Simulation summary

underdense amorphous InGaZnO4 of density 5.24 g/cm³, O atom (bonded to 1 In, 1 Ga and 1 Zn; 2.72 Å from the defect) at interstitial H (charge +1; as a hydroxyl; nearest metals Ga at 2.4 Å, Zn at 2.4 Å, In at 3.1 Å, Ga at 3.3 Å and Ga at 3.3 Å) | r²SCAN (remark: not checked against measurements; a learned potential made the glass; without the cell's charged background, about 0.2 eV higher per unit of positive charge; with the core hole its sign may differ) | ΔEB(O 1s, initial state) with respect to the pristine-film O average: -0.23 eV | ΔEB(O 1s, initial state) with respect to the same site in the defect-free cell: 0.26 eV